Simulation summary

Compound	Symmetry	Case	Method	Remark	Result
an isolated pair of neutral Y and Ag atoms	-	lowest electronic state found, head-on collision, by centre-of-mass energy	scalar-relativistic CCSD(T)	not checked against measurements	internuclear separation at closest approach for E = 3000 eV 0.4812 Å
Al_4 cluster on Si(111):H with each top-layer Si atom bonded to one H	-	unreacted on the surface	HSE06+D3(BJ)//r²SCAN+rVV10	the same calculation in r2SCAN+rVV10 missed its lab check; rests on an intact structure that is metastable against reacting with the surface; the flat form may be barely stable, or a saddle; the heaped form may be barely stable, or a saddle; the flat form isn't level	energy of the heaped or upright form less the flat-lying form 0.39 eV
amorphous HfO2 with 6.7 F per nm²	-	etch step *HfF5 + HCl(g) → *HfF5-Cl + H (on 1 O) (HCl splitting its H-Cl bond), at a site where one Hf atom starts bonded to F at 1.89, F at 2.06, F at 2.09, F at 2.15, F at 2.16, O at 1.96 Å, 1.19 nm² cell	transition-state theory on ωB97M-V//r²SCAN+rVV10	not checked against measurements; one patch of a glass that a learned potential made; one site of one small amorphous model; the surface is metastable, as it has a lower form	log10 of the rate of passing over the activation barrier in s⁻¹ per available site, gas reactant at 1 Torr, 25 °C 2.1; log10 of the rate of passing over the activation barrier in s⁻¹ per available site, gas reactant at 1 Torr, 250 °C 2.2; log10 of the rate of passing over the activation barrier in s⁻¹ per available site, gas reactant at 1 Torr, 600 °C 2.3; base-10 logarithm of the forward rate constant in s⁻¹ at 25 °C, with the adsorbed state as the initial state 6.1; base-10 logarithm of the forward rate constant in s⁻¹ at 250 °C, with the adsorbed state as the initial state 8.4; base-10 logarithm of the forward rate constant in s⁻¹ at 600 °C, with the adsorbed state as the initial state 9.6
BH3(ads) on F-precovered Mo(110) with an F areal density of 7.1 × 10^14 cm⁻²	-	cell cross-section 1.12 nm^2	r²SCAN+rVV10//rev-vdW-DF2	the same calculation in rev-vdW-DF2 missed its lab check on clean surfaces; the layer rearranges into a higher form than its reference, and a lower one may exist	adsorption energy ΔE_ads (exothermic negative) -2.78 eV; E_ads − E_ads(clean surface), positive if weaker 0.40 eV
bare α-Al2O3(0001)	-	etch step Br2(g) → Br (on 1 Al) + Br (on 1 O) (Br2 breaking its Br-Br bond), 1.37 nm² cell	transition-state theory on r²SCAN+rVV10	not checked against measurements	log₁₀[r(1 Torr, 600 °C)/s⁻¹] for reaction from the gas phase (r per free site) 3.7; log10 of the forward rate constant (s⁻¹) at 25 °C, starting from the adsorbed reactant 5.3; log10 of the forward rate constant (s⁻¹) at 250 °C, starting from the adsorbed reactant 8.4; log10 of the forward rate constant (s⁻¹) at 600 °C, starting from the adsorbed reactant 10.0
gas-phase EI fragmentation SiH2(OH)2 + e⁻ → [SiH(OH)2]⁺ + H + 2e⁻	-	-	PBE0-D3(BJ)//ωB97X-D3(BJ)	not checked against measurements	thermochemical onset at 0 K 10.75 eV
hydroxylated monoclinic ZrO2(-111) with 4.5 bridging OH nm⁻²	-	MoO2Cl2 adsorbed on a full inhibitor layer of acetylacetone (enol) (bound by Hacac + OH* → C5H7O2* + H2O; 3.0 per nm²), less one molecule per cell,, simulation cell cross-section 1.33 nm²	transition-state theory on HSE06-D3(BJ)//r²SCAN+rVV10	not checked against measurements; the reference layer relaxed to a lower form; with estimated vibrations	Arrhenius activation energy of molecular desorption at 400 °C 1.60 eV; log10 of the molecular desorption rate constant in s⁻¹ at 250 °C 3.3; log10 of the molecular desorption rate constant in s⁻¹ at 400 °C 6.7; log10 of the molecular desorption rate constant in s⁻¹ at 550 °C 8.9
beta-Si3N4	P63/m, hexagonal	carbon-titanium pair (C_Si–Ti_Si), charge -2, C1 symmetry, local vibrational mode: the 2nd highest of 2 found about its light atoms, in a phonon gap	HSE06 at r²SCAN's lattice	its lab check passed, but had no case like this; the ground state's spin is unsure; the defect has a further local mode, which wasn't calculated; further local modes may be missing; may lie within the host's longitudinal optical band	ω_harm 774 cm-1
InGaZnO4 quenched into the amorphous state at 3 K ps⁻¹	-	O atom (bonded to 3 Ga; 3.35 Å from the defect) at interstitial H (charge +1; as a hydroxyl; nearest metals Zn at 2.5 Å, In at 2.6 Å, Ga at 2.9 Å, Zn at 2.9 Å and Zn at 3.1 Å)	r²SCAN	not checked against measurements; a learned potential made the glass; includes a lasting rearrangement of the glass; without the cell's charged background, about 0.2 eV higher per unit of positive charge; with the core hole its sign may differ	O 1s BE shift (initial state only) vs. mean O BE of the defect-free film 1.01 eV; initial-state O 1s core-level binding energy shift relative to the same atom in the defect-free structure 0.02 eV
an O vacancy near the interface of amorphous Al2O3 on amorphous InGaZnO4	-	5.1 Å into the amorphous Al2O3 from interface 2, at a site bonded to 3 Al	HSE	one site in one model; includes a wider rearrangement of the stack; not converged with the cell's size; a lower structure may be missing; this method missed its lab check	effective U for charge state +1 -1.78 eV
gaseous WOCl3	-	name: trichlorooxotungsten	binary-encounter-Bethe (BEB) theory on Hartree-Fock orbitals with an ωB97M-V threshold	not checked against measurements; Hartree-Fock's electronic state may differ from DFT's	total ionization cross section at an incident electron energy of 10 eV 0.107 Å²; total ionization cross section at an incident electron energy of 12 eV 0.262 Å²; total ionization cross section at an incident electron energy of 15 eV 1.04 Å²; total ionization cross section at an incident electron energy of 20 eV 4.17 Å²; total ionization cross section at an incident electron energy of 30 eV 8.68 Å²; total ionization cross section at an incident electron energy of 50 eV 12.6 Å²
α-quartz SiO2(0001) with 9.7 geminal silanols per nm²	-	etch step (*O)2SiF2 + CF4(g) → (*O)SiF3 + *OCF3 (CF4 breaking the Si-O back bond), 1.44 nm² cell	r²SCAN+rVV10	-	zero-point contribution to the activation barrier measured from the adsorbed reactant 0.00 eV; transition-state ZPVE relative to that of the separated reactants 0.01 eV; zero-point energy correction to the adsorption energy prior to reaction 0.01 eV; ZPE(product) − ZPE(separated reactants) 0.05 eV